DFT results

## wurtzite-structure GaN containing 16.7 at.% magnesium and 16.7 at.% zirconium relative to total cations, (0001) film at +2% biaxial strain, one quasi-random Ga32Mg8Zr8N48 cell, single domain
PBEsol results
remark: not checked against measurements
elastic stiffness C$_{11}$: 248 GPa
elastic stiffness C$_{12}$: 109 GPa
elastic stiffness C$_{13}$: 100 GPa
elastic stiffness C$_{33}$: 190 GPa
elastic stiffness C$_{44}$: 79 GPa

## single W atom on suspended 1H-MoS$_{2}$ monolayer with a 21.8° 5-7 tilt grain boundary having Mo-Mo bonds
rev-vdW-DF2 on r²SCAN+rVV10 geometries results
remark: the same calculation in r2SCAN+rVV10 missed its lab check
adsorption energy at the most stable site, relative to the isolated atom (positive = bound): 6.87 eV
transition-state energy relative to the isolated atom, for passage through the sheet: -6.33 eV
energy change from an adatom on the pristine sheet to the most stable site: -4.73 eV
ΔE$_{TS}$ for passing through the sheet (ref. adatom on pristine sheet): -4.19 eV

## the gas-phase ion-pair formation e⁻ + NiH2 → NiH⁺ + H⁻ + e⁻
ωB97M-V//ωB97X-D3(BJ) results
remark: not checked against measurements; a ground state's spin is unsure
thermochemical reaction threshold ΔE(0 K): 9.78 eV

## Ti-doped zinc-blende Al$_{0.67}$Sc$_{0.33}$N (6.25% of cation sites) with 2.08% compensating cation vacancies, stress-free, one quasi-random Al28Sc16Ti3N48 cell
r²SCAN+rVV10 results
mean Bader net atomic charge on aluminum: 2.48 e
mean Bader net atomic charge on scandium: 1.87 e
mean Bader net atomic charge on titanium: 2.00 e
mean Bader net atomic charge on nitrogen: -2.19 e

## a-InGaZnO$_{4}$, Ga atom (bonded to 4 O; 3.61 Å from the defect) at interstitial H (charge -1; as H on metal; nearest metals Zn at 1.6 Å, Zn at 1.7 Å, Zn at 3.0 Å, Ga at 3.1 Å and Zn at 3.2 Å)
LAK on r²SCAN geometries results
remark: such values missed their lab check; a learned potential made the glass; usually not the lowest form at this charge
⁷¹Ga NMR quadrupolar coupling parameter C_Q: -15.4 MHz

## cyclo[CCCHCHCHCH] adsorbed on Ru/Si-terminated CsCl-type RuSi(110)
optB88-vdW//rev-vdW-DF2 results
remark: the same calculation in rev-vdW-DF2 missed its lab check
ΔE$_{form}$ (ref. CH$_{4}$(g) and H$_{2}$(g)): 6.91 eV

## Si$_{3}$N$_{4}$ (amorphous, 4.3 NH$_{2}$ + 4.3 NH per nm²), In atom (bonded to 3 C, and to N of the surface) of intact adsorbed InMe3, coverage 0.86 per nm²
r²SCAN ΔSCF on r²SCAN+rVV10 geometries results
remark: not checked against measurements; one small patch, and a learned potential made the glass; the surface is metastable, as it has a lower form; at best metastable, as a reacted form is lower
XPS chemical shift of In 3d5/2 referenced to In bound to 3 C in gaseous In(CH3)3: -2.62 eV
initial-state part of the In 3d5/2 shift (relative to In bonded to 3 C in gaseous InMe3): -1.43 eV
final-state (screening) part of the In 3d5/2 shift (relative to In bonded to 3 C in gaseous InMe3): -1.19 eV

## *RuH(PF$_{2}$)$_{2}$ → *Ru(PF$_{2}$)$_{2}$ + *H over Ru(0001)
optB88-vdW//rev-vdW-DF2 results
remark: the same calculation in rev-vdW-DF2 missed its lab check; no saddle, as the path falls straight to the products
proposed-path barrier height above the adsorbed initial state: 0.00 eV

## (41$\bar{5}$3) twin boundary in WC-type MoP
r2SCAN results
distance from the center of the largest interstitial hole to the nearest nucleus: 2.29 angstrom

## zirconium (#194), O bound to a monovacancy, O next to 5 Zr, including the vacancy's formation, O taken from O2 gas
r²SCAN+rVV10 on rescaled r²SCAN geometries results
remark: not checked against measurements; a site further from the vacancy may bind it more
heat of solution without zero-point correction: -3.75 eV
ΔE$_{sol}$ (with r2SCAN ZPE correction): -3.73 eV

## aqueous conversion of [Cu(OH)(H2O)] (linear, singlet) to [Cu(OH)(H2O)2] (T-shaped, singlet), balanced by liquid water
ωB97M-V/SMD//B3LYP-D4 with 12 explicit outer waters and a learned potential's vibrations results
remark: not checked against measurements; unsure by about 10 kJ/mol
ΔG° at 25 °C: 8.0 kJ/mol

## thermal ALD growth of Rh on the Rh(111) surface by alternating pulses of (η5-C5H4Et)Rh(CO)2 and CH$_{3}$CH$_{2}$OH, doses: 10 Pa for 2 s then 100 Pa for 10 s, with 5 s purges
a mean-field microkinetic model on optB88-vdW//rev-vdW-DF2 (worse than guessing on published processes) results
remark: this model missed its lab check; the model has no sink for the precursor's carbon, so any that stays limits growth; no growth of Rh, with solid C favoured; that may be false, as this functional puts deposition too far uphill; not yet steady
net Rh gain per ALD cycle at a substrate temperature of 100 °C: 0.013 atoms/nm²

## isolated Li⁰–Tl⁰ atom pair, lowest electronic state found, positive if the Tl end is positive
scalar-relativistic r²SCAN results
dipole moment μ at an interatomic distance of 0.125 Å: -0.27 D
dipole moment μ at an interatomic distance of 0.15 Å: -0.29 D
dipole moment μ at an interatomic distance of 0.2 Å: -0.40 D
dipole moment μ at an interatomic distance of 0.25 Å: -0.61 D
dipole moment μ at an interatomic distance of 0.3 Å: -0.82 D
dipole moment μ at an interatomic distance of 0.35 Å: -0.90 D

## zinc-blende gallium arsenide, hafnium-for-gallium substitution, charge +1, no free-carrier scattering, 1e20 defects/cm³
PBEsol (partly with r²SCAN force constants) + T-matrix and Boltzmann transport results
remark: the same calculation in r2SCAN missed its lab check on dopants that give free carriers; the defect's scattering is probably a little low; from a small supercell, whose images affect the defect strongly
average inverse relaxation time for phonon-defect scattering at 0.5 THz (force-constant change ΔK only): 0.11 ns⁻¹
average inverse relaxation time for phonon-defect scattering at 1 THz (force-constant change ΔK only): 2.6 ns⁻¹
average inverse relaxation time for phonon-defect scattering at 1.5 THz (force-constant change ΔK only): 31 ns⁻¹
average inverse relaxation time for phonon-defect scattering at 2 THz (force-constant change ΔK only): 76 ns⁻¹
average inverse relaxation time for phonon-defect scattering at 3 THz (force-constant change ΔK only): 36 ns⁻¹
average inverse relaxation time for phonon-defect scattering at 4 THz (force-constant change ΔK only): 7.3 ns⁻¹

## diamond cubic Si (Fd-3m), interstitial Si, charge +1, spin 1/2, about C3v symmetry, nucleus: Si with 5 Si at 2.35 to 2.52 Å, 2.52 Å from the atom with the most spin, mean of 3 alike
HSE06 results
remark: this charge is never the stable one; the isotropic part lacks core polarization
²⁹Si HFC A$_{xx}$ (principal value of smallest magnitude): -2.24 MHz
²⁹Si principal hyperfine coupling constant (intermediate in magnitude): -3.16 MHz
largest-magnitude principal value of the ²⁹Si hyperfine tensor: -4.65 MHz

## 2-atom Mo cluster on hydroxylated monoclinic HfO2(-111), with 2.3 terminal OH and 2.3 bridging OH per nm², unreacted with the surface
HSE06+D3(BJ)//r²SCAN+rVV10 results
remark: the same calculation in r2SCAN+rVV10 missed its lab check
energy of the heaped or upright form less the flat-lying form: 1.02 eV